DFT results

| Compound | Space group | Case | Theory | Remark | Highest zone-center phonon [cm⁻¹] |
|---|---|---|---|---|---|
| AlGa3PAs3 | R3m | - | PET-OMAD-S (machine-learned potential) | without LO-TO splitting | 368 |
| Hg2ZnCdSTe3 | Amm2 | under biaxial strain of -2.4% in the (001) plane | PET-OMat-S (machine-learned potential) | without LO-TO splitting | 220 |
| Cu2BaO2 | I4_1/amd | external pressure of 9 GPa | r²SCAN | without LO-TO splitting | 643 |
| Al2Pd | Fm-3m | under biaxial strain of +3.6% in the (001) plane | PBEsol | without LO-TO splitting | 317 |
| Mo3WN4 | Cmm2 | - | PBEsol | without LO-TO splitting | 585 |
| RuLiAs2O6 | R3 | - | r²SCAN | not the ground state; doubtful; without LO-TO splitting | 773 |
| WZrS2Se2 | P3m1 | +1.6% biaxial strain in the (0001) plane, other dimensions held | rVV10 | without LO-TO splitting | 357 |
| Al5Ni2IrRu2 | P4mm | - | PET-OMat-S (machine-learned potential) | without LO-TO splitting | 406 |
| V3Ta2HfC6 | P4mm | - | PET-MAD-S 1.6 (machine-learned potential) | without LO-TO splitting | 710 |
| InZnY2 | Fm-3m | under biaxial strain of +0.5% in the (110) plane | PBEsol | without LO-TO splitting | 156 |
| BaGe2 | P-3m1 | - | PBEsol | without LO-TO splitting | 213 |
| Zn2CdBeTe4 | P-4m2 | - | r²SCAN | without LO-TO splitting | 445 |
| ZrHf2S4Se2 | P3m1 | - | MACE-MPA-0+D3(BJ) (machine-learned potential) | without LO-TO splitting | 324 |
| WMo8 | I4/mmm | +1.2% biaxial strain in the (100) plane | EAM (force field) | without LO-TO splitting | 250 |
| ZnRu2V | P4/mmm | uniaxial [110] strain of -1.5% | PET-MAD-S 1.6 (machine-learned potential) | without LO-TO splitting | 284 |
| Na3InP2 | Ibam | -3% biaxial strain in the (001) plane, other dimensions held | r²SCAN | without LO-TO splitting | 306 |